Simulation summary

1. Si, iron-zinc pair ($\mathrm{Fe_{i}}$–$\mathrm{Zn_{Si}}$), charge -1, spin 3/2, about C3v symmetry, nucleus: Si with 4 Si at 2.35 to 2.39 Å and 1 Fe at 2.80 Å, 2.8 Å from the atom with the most spin, mean of 3 alike: DFT-HSE06 (remark: the isotropic part lacks core polarization) principal ²⁹Si hyperfine value (smallest in size) -4.80 MHz, principal ²⁹Si hyperfine value (middle in size) -6.89 MHz, principal ²⁹Si hyperfine value (largest in size) -7.81 MHz